tetragonal Ir5Zn2GaAl2 intermetallic [P4/mmm] | DFT (PBEsol) | bulk modulus 244 GPa
Hf3Nb2Al3N [P63/mcm] | DFT (PBEsol) | bulk modulus 153 GPa
InHfTe [P4/nmm] | r2SCAN meta-GGA | bulk modulus 89 GPa
hexagonal scandium magnesium oxide (Sc3MgO) [P6_3/mmc] | r2SCAN meta-GGA | bulk modulus 85 GPa
tetragonal scandium zirconium oxide (Sc3ZrO) [P4/mmm] | r2SCAN meta-GGA | bulk modulus 85 GPa
cubic Mn2WAl intermetallic [Fm-3m] | r2SCAN meta-GGA | bulk modulus 150 GPa
tetragonal FeAl intermetallic [P4/mmm] | r2SCAN meta-GGA | bulk modulus 110 GPa [lab value: FeAl (B2, Pm-3m): bulk modulus 152 GPa]
monoclinic LaY2BiTa2O12 [P2/c] | DFT (PBEsol) | bulk modulus 144 GPa
tetragonal Er2Ta3Ir15 intermetallic [P4/mmm] | r2SCAN meta-GGA | bulk modulus 294 GPa
tetragonal Be3ZnGe4As8 [P-4] | r2SCAN meta-GGA | bulk modulus 75 GPa
tetragonal ZrTiW8 intermetallic [P4/m] | r2SCAN meta-GGA | bulk modulus 257 GPa
trigonal Na2AlSi3ON5 [P3_1] | r2SCAN meta-GGA | bulk modulus 178 GPa